Simulation summary

formula; functional; calculated electronic band gap [eV]; observed
orthorhombic MnSb2S4; r2SCAN+rVV10; 0.98; MnSb2S4 (phase not stated): band gap = 1.0 eV (600 to 750 K, thermal gap, electrical conductivity)